At the r2SCAN+D3 level, α-Dy (remark: 4f moments left out) shows a Dy spin magnetic moment m_s of 0.34 Bohr magnetons. In experiments on Dy (P63/mmc), the ordered moment is 9.5 μB (for Dy, same in ferromagnetic and helical states, neutron diffraction).